Task: estimate the r2SCAN+rVV10 result for the etch step *Ga + *NH2 + HCl(g) + H2O(g) → *Ga-Cl + H2O(g) + NH3(g) (HCl turning NH2 into NH3, with H2O as the proton's relay) on NH<sub>2</sub>/H-terminated GaN(10-10) (one NH<sub>2</sub> per surface Ga, one H per surface N) (in-plane cell area of 0.99 nm²) (remark: the saddle covers only a later part of the step; charges from the smooth valence density).
Answer: Bader charge of the reacting Ga atom at the transition state 1.65 e, Bader charge of the reacting N atom at the transition state -1.28 e, Bader charge of the reacting Cl atom at the transition state -0.73 e and Bader charge of the reacting O atom at the transition state -1.30 e

Q: What does r2SCAN+rVV10 give for single Cs atom on freestanding h-BN monolayer with a 21.8° tilt grain boundary of pentagon-heptagon (5-7) pairs containing N-N bonds (relaxed adsorption geometry, approach from above) (remark: this method missed its lab check)?
A: The height relative to the layer mid-plane (negative below) is 3.26 Å.

Q: What does rev-vdW-DF2 give for CH<sub>3</sub>CH<sub>2</sub>OH(a) → CH<sub>3</sub>CHOH(a) + H(a) on Ru(0001) precovered with 1.3 1,5-COD/nm² (1.59 nm² cell, cod: 1,5-cyclooctadiene)?
A: The C–H distance in the transition state, breaking bond is 1.49 Å, the magnitude of the imaginary vibrational wavenumber at the saddle point, slab kept rigid is 909 cm-1, the net atomic Bader charges summed over the adsorbate in the transition state is -0.18 e and the ZPE correction to the forward barrier is -0.16 eV.

Q: What does PBEsol on HSE06 geometries give for Ag<sub>Si</sub> in diamond cubic Si (charge +1, spin 1, about Cs symmetry, nucleus: Si with 4 Si at 2.35 to 2.38 Å, 6.75 Å from the atom with the most spin, mean of 2 alike) (remark: the ground state is unsure; the isotropic part lacks core polarization)?
A: The isotropic part of the ²⁹Si hyperfine tensor is -5.23 MHz and the ²⁹Si dipolar hyperfine coupling T (A∥ = a<sub>iso</sub> + 2T) is -1.38 MHz.

Task: estimate the ωB97M-V/C-PCM//B3LYP-D4 result for aqueous Al–O bond breaking by the HF<sub>2</sub>⁻ ion in a silicate of aluminum modeled as the cluster [Al(OH)<sub>3</sub>-OSi(OH)<sub>3</sub>]⁻ (extra explicit waters: 3, etchant: 1 M, path: new group binds to the metal first) (remark: this method missed its lab check; the change with temperature is unreliable; continuum solvation is poor at so high a charge; the metal has fewer neighbors than in many solids, so may react far more easily than its film; the metal may hold too few waters; ωB97M-V's barriers on metals are below measured ones; forms with a further bridge, which can be much lower, were left out).
Answer: decadic logarithm of the Eyring–Polanyi rate per bond in s⁻¹ at 80 °C with etchant at 1 mol dm⁻³ 6.4

Task: estimate the r2SCAN+rVV10 result for the reaction Si-O + NH3 → Si-NH2 + H-O of one molecule with one Si-O bond in non-crystalline La<sub>2</sub>Si<sub>2</sub>O<sub>7</sub> (at a representative 1.61 Å Si–O bond, with the attacked Si coordinated by 4 O, and the leaving O by 1 Si and 2 La at 95° and 139° to that bond) (remark: barely checked against measurements; a learned potential made the glass; other bonds change too; probably about 0.2 eV too low, to judge by coupled cluster on molecules; the search is unsure in glasses with a metal; the attacked bond doesn't fully break).
Answer: transition state energy E<sub>TS</sub> (referenced to the free gas and pristine glass) 2.21 eV

Q: What does HSE06-D3(BJ)//r2SCAN+rVV10 with a ωB97M-V cluster correction give for the reaction O-BCl2* + H2 → O-BHCl* + HCl (co-reactant's ligand exchange; following O-H* + BCl3 → O-BCl2* + HCl; the grafted B is bonded to one O of the surface) on α-cristobalite SiO2(101) with 4.9 single silanols per nm² (1.63 nm² cell) (remark: not checked against measurements)?
A: The adsorption energy E<sub>ads</sub> of the reactant (negative = exothermic) is -0.09 eV, the E<sub>rxn</sub> (non-interacting reactants to non-interacting products) is 0.61 eV, the ΔE (separated reactants → adsorbed products, before desorption) is 0.17 eV and the ΔE<sub>des</sub> (gaseous product) is 0.44 eV.

Task: estimate the optB88-vdW//rev-vdW-DF2 result for the CH<sub>2</sub>CHCH(CH<sub>2</sub>)O/Rh(100) adsorption system (remark: the same calculation in rev-vdW-DF2 missed its lab check).
Answer: E<sub>form</sub> (ref. CH<sub>4</sub>(g), H<sub>2</sub>O(g), H<sub>2</sub>(g)) 3.02 eV

Task: estimate the rev-vdW-DF2 result for the Al(CH<sub>3</sub>)<sub>3</sub>* → Al(CH<sub>3</sub>)<sub>2</sub>* + CH<sub>3</sub>* step on Al-terminated Al<sub>3</sub>Ta(110) already holding 3.6 N(CH<sub>3</sub>)<sub>2</sub>* per nm² (A = 1.4 nm²) (remark: this method missed its lab check on clean surfaces' barriers; it may split as it lands; the saddle has no imaginary mode on a rigid slab; the layer rearranges into a higher form than its reference, and a lower one may exist; the barrier may be too low, as DFT didn't follow the whole path; the saddle is mainly another motion than the bond's breaking).
Answer: activation barrier relative to the adsorbed reactant 0.84 eV

Task: estimate the B3LYP-D4/C-PCM result for aqueous AlCl2(H2O)-PH2 (before any attack on the bond shown by the dash).
Answer: Al–P distance to the leaving group 2.335 Å

Task: estimate the r2SCAN with a full core hole result for an O atom (neighbours Zn at 1.92 Å (which has 4 O), In at 2.05 Å (5 O), In at 2.12 Å (5 O); 2.5 Å from the defect) at an O vacancy (charge +2; the missing O was bonded to 3 In and 1 Zn; nearest metals In at 2.3 Å, In at 2.5 Å, In at 2.6 Å, In at 2.8 Å and Zn at 2.9 Å) in amorphous InZnO_x (In/Zn = 2/1) (remark: such values missed their lab check; a learned potential made the glass; includes a lasting rearrangement of the glass).
Answer: defect-induced shift of the same atom's O K-edge onset -0.30 eV and centre-of-gravity shift of the O K-edge absorption spectrum with respect to the same atom in the defect-free cell 0.05 eV

Q: What does PBEsol ΔSCF on r2SCAN+rVV10 geometries give for a Cl atom (bonded to Ta; Cl-Ta 2.30 Å) of intact adsorbed TaCl5 on Mo(110)-(2×1) with 0.5 ML of O in threefold hollow sites (areal coverage of 0.89 per square nanometer) (remark: not checked against measurements; at best metastable, as a reacted form is lower; a charge-transfer final state, so the main line may lie higher)?
A: The ΔE<sub>B</sub>(Cl 2p3/2) + Φ(adsorbate-free surface), relative to the average over 5 Cl bonded to Ta in gaseous TaCl<sub>5</sub> is -2.08 eV.

Task: estimate the LAK on r2SCAN geometries result for an O atom (bonded to 1 In and 2 Ga; 3.81 Å from the defect) at an O vacancy (charge 0; the missing O was bonded to 1 In and 2 Ga; nearest metals Ga at 1.6 Å, In at 1.7 Å, Ga at 2.2 Å, Zn at 2.9 Å and In at 3.1 Å) in In-Ga-Zn oxide (amorphous, 2:3:1 metal atomic ratio) (remark: such values missed their lab check; a learned potential made the glass).
Answer: ¹⁷O C_Q 4.21 MHz

Q: What does r2SCAN-D4/SMD//B3LYP-D4 with no outer waters give for the reaction [Sb(OH)<sub>6</sub>]⁻ + C<sub>2</sub>H<sub>4</sub>O<sub>2</sub> ⇌ [Sb(C<sub>2</sub>H<sub>3</sub>O<sub>2</sub>)(OH)<sub>5</sub>]⁻ + H<sub>2</sub>O in aqueous solution (ligand, in any protonation state: acetate) (remark: not checked against measurements, and ωB97M-V/SMD's mean absolute error on binding constants is 9.3 log units)?
A: The log K at 25 °C is 1.0.

Task: estimate the r2SCAN with semicore states result for an O atom (bonded to 3 Ga at 1.84 to 1.98 Å) in amorphous GaZnO_x (Ga/Zn = 5/1) (defect-free, melt-quenched sample 4) (remark: such values missed their lab check; a learned potential made the glass).
Answer: ¹⁷O C_Q 5.39 MHz

Q: What does r2SCAN+rVV10 give for the band of the Zn-O stretch of O bonded to two Ga and two Zn (mixed with the Zn-C stretch of CH2 bonded to C and Zn; one mode per cell) at the reacting site before the step O-H* + O-ZnEt* → (O)2Zn* + C2H6 (earlier: ZnEt2 binds at O-H and loses Et as C2H6) on OH-terminated amorphous InGaZnO<sub>4</sub> (6.9 OH nm⁻²) (simulation cell of 1.2 nm²) (remark: such values missed their lab check in r2SCAN+rVV10; one small patch, and a learned potential made the glass)?
A: The harm. freq. is 582 cm-1 and the harmonic wavenumber after deuteration (H → D) is 575 cm-1.